First-principles data

Crystal  System  Method  Remark  Quadrupole coupling C_Q of ¹¹⁵In [MHz]  Field-gradient asymmetry η
non-crystalline InGaZnO4 formed by cooling at 3 kelvin per picosecond  In atom (with a share of the trapped electrons; neighbours O at 2.09, 2.18, 2.24 and 2.26 Å; nearest metal Zn at 2.82 Å; 4.88 Å from the defect) at interstitial H (charge -1; as a hydroxyl; nearest metals Ga at 2.4 Å, Ga at 2.5 Å, Zn at 2.5 Å, Ga at 2.8 Å and In at 2.8 Å)  HSE06 on r²SCAN geometries  such values missed their lab check, which had only other elements; a learned potential made the glass; the structure isn't a minimum in HSE06; metals trap two of the electrons, and in HSE06 such forms are almost never as stable as charge +1; includes a lasting rearrangement of the glass  153  0.74